Simulation summary

Q: What does harmonic transition-state theory on RPBE//rev-vdW-DF2 give for the reaction Ru(cymene)(tmm)* → Ru(cyclo[C(C(CH3)2)CHCHC(CH3)CHCH])(tmm)* + H* on Ru(0001) precovered with 1.9 tmm per nm² (1.59 nm² cell, cymene: p-cymene, tmm: trimethylenemethane) (remark: the barrier may be too high, as the path starts above the reactants' lowest state; may be too fast, as any rise to the separated fragments isn't counted; the reactant is unbound in this method, so this means little)?
A: The log10 k_fwd (s⁻¹) at 200 °C is -19.0, the log10 k_fwd (s⁻¹) at 300 °C is -13.6 and the log10 k_fwd (s⁻¹) at 400 °C is -9.8.